DFT results

monoclinic HfO2, Tc on Hf's site, net spin 0 μB at charge -3 and 1 μB at charge -4, in a metastable form at charge -3 | DD-r2SCAN (remark: one charge is never the lowest (negative U); a lower electronic state was found) | transition level above valence band (-3/-4): 4.30 eV | transition level below conduction band (-3/-4): 2.28 eV
4H-CSi (P63mc), Ti(Si) center, k configuration on the Si sublattice, M(q = 0) = 0 μ_B, M(q = -1) = 1 μ_B | HISS (remark: this method missed its lab check) | transition level above valence band (0/-1): 3.06 eV | transition level below conduction band (0/-1): 0.62 eV; vs experiment: CSi (4H, P63mc): defect level below the conduction band = 0.16 eV (for Ti, acceptor, cubic site), defect level below the conduction band = 0.117 eV (single crystal, for Ti, ionized acceptor, hexagonal site)